When KAgP₂O₆ in P2₁/c is calculated with r²SCAN, the energy separation between the two highest valence bands is 0.00 eV.